Simulation summary

TiTa4NbGe3 [R3]; PBEsol; formation enthalpy: 0.0 eV/atom
monoclinic Co2 La2 Lu2 Sn5 [Cm]; BLYP (remark: doubtful: it includes the strain energy of another functional's geometry); formation enthalpy: -0.3 eV/atom
monoclinic Ge2 Se8 Si1 Sn1 [P2]; WC (remark: doubtful: it includes the strain energy of another functional's geometry); formation enthalpy: -0.3 eV/atom
hexagonal Sn1 Te2 Zn1 [P6₃mc]; r²SCAN (remark: doubtful: it includes the strain energy of another functional's geometry); formation enthalpy: -0.3 eV/atom
monoclinic K1 O1 Rb1 S2 Sn2 [C2/m]; MACE-MPA-0 (machine-learned potential) (remark: doubtful: it relaxed to a cell whose proportions differ from the given one's by over 8%); formation enthalpy: -1.0 eV/atom
hexagonal Ga1 La1 Rh1 [P-62m]; r2SCAN+SOC (remark: doubtful: it includes the strain energy of another functional's geometry); formation enthalpy: -0.9 eV/atom
monoclinic Mo1 Te4 Zr1 [Cm], 2D slab, thickness 1 layer; r²SCAN (remark: doubtful: it includes the strain energy of another functional's geometry); formation enthalpy: -0.5 eV/atom
tetragonal Mo5 Ta4 Ti1 [P4/mmm]; BEEF-vdW (remark: doubtful: it includes the strain energy of another functional's geometry); formation enthalpy: -0.2 eV/atom
tetragonal Cu2 Mg1 Sn1 Te4 [P-42m]; HSE06; formation enthalpy: -0.4 eV/atom
triclinic Ca1 O4 Sb1 [P-1]; HSE06; formation enthalpy: -1.9 eV/atom
LaGaAl3 [I4mm]; PET-OMAD-S (machine-learned potential); formation enthalpy: -0.3 eV/atom
monoclinic Os1 Ru1 Se2 Te2 [C2]; AM05 (remark: doubtful: it includes the strain energy of another functional's geometry); formation enthalpy: -0.2 eV/atom